Q: What does r2SCAN+U give for the (001) surface plane of inverse spinel NiAl2O4 in Imma, #74?
A: The E_surf is 1.71 J m⁻².

Task: estimate the r2SCAN+rVV10 result for the (110) surface plane of orthorhombic Cs3AsTe4 in Pnma, #62 (remark: perhaps lowered by a distortion).
Answer: E_surf 0.25 J m⁻²